First-principles data

According to CCSD(T) with measured sublimation enthalpies, Ni(CH2CHCH2)2(g) + 6 O2(g) → Ni(s) + 6 CO2(g) + 5 H2(g) has a ΔH(298 K) of reaction of -26.04 eV.